With HSE, we obtain for an O vacancy near the interface of amorphous Al2O3 on amorphous In3GaZn2O8 (0.4 Å into the amorphous In3GaZn2O8 from interface 1) (remark: one site in one model; a metastable level; the glass itself may hold the carrier; this method missed its lab check) a (+1/0) charge transition level above the VBM of amorphous In3GaZn2O8 of 2.04 eV. Calculations on O_i near the a-HfO2/a-In3GaZn2O8 interface (z = 5.9 Å into a-HfO2 (z = 0 at interface 1), bonding neighbors: q = +2, 2 Hf + 1 O, and q = -2, 3 Hf) with HISS (remark: one site in one model; a metastable level in HSE06; includes a wider rearrangement of the stack; the defect moves or rebonds away from this site; not converged with the cell's size; the same calculation in HSE06 missed its lab check) yield a (-1/-2) charge transition level above the VBM of amorphous In3GaZn2O8 of 1.59 eV.